Computed values

Crystal; Space group; Case; Method; Remark; Result; measured
MnPt7; I4/mmm; -; MACE-MPA-0 (machine-learned potential); -; average volume per atom 15.5 A^3/atom; -
ordered In0.75Al0.25P0.75As0.25; Amm2; +2.4% (010) biaxial strain, out-of-plane dimension fixed; r2SCAN+D3(BJ)-ATM; doubtful; "mean electronic dielectric constant ε∞ 9.705; zero-frequency electronic refractive index (directional average) 3.115"; -
ordered Mg0.5Hg0.5Te; Pmn2_1; under 1 GPa pressure; OFR2; -; average volume per atom 33.0 A^3/atom; -
AgGaO2; C2/m; -; evGW0@r2SCAN; -; calculated band gap 2.20 eV; AgGaO2 (β, cristobalite type): band gap = 2.18 eV
BaGd2O3; P-3m1; -; r2SCAN meta-GGA; not the ground state; compression modulus 98 GPa; -
AlB2-type LuB2; -; -; DFT-LDA; -; N(E) within ~0.4 eV of EF 0.287 states/eV per atom; -
Ba2SrCu3O6; C2/m; -; TM; doubtful: it includes the strain energy of another functional's geometry; enthalpy of formation -1.73 eV/atom; -
CsC8; P6/mmm; -; HSE06 hybrid DFT; -; N(E) within ~0.2 eV of EF 0.179 states/eV per atom; -